{"compound": "monoclinic hafnium(IV) oxide", "space_group": "P21/c", "system": "Sr substitutional on Hf next to a Ta substitutional on Hf, charge -2, spin 1/2, about C1 symmetry, nucleus: Sr with 7 O at 2.28 to 2.47 Å, part of the defect, 3.32 Å from the atom with the most spin", "method": "r²SCAN on HSE06 geometries", "⁸⁷Sr QCC (eQV_zz/h) [MHz]": 42.7, "spin density integrated over the atom's Voronoi cell [electrons]": 0.001}
{"compound": "tetragonal strontium titanium trioxide", "space_group": "I4/mcm", "system": "Au substitutional on Ti, charge 0, spin 1/2, about C1 symmetry, nucleus: Sr with 12 O at 2.62 to 2.97 Å, 3.38 Å from the atom with the most spin", "method": "PBEsol on HSE06 geometries", "remark": "this charge is never the stable one; some of the distortion may be the host's own", "⁸⁷Sr QCC (eQV_zz/h) [MHz]": 9.00, "spin density integrated over the atom's Voronoi cell [electrons]": -0.001}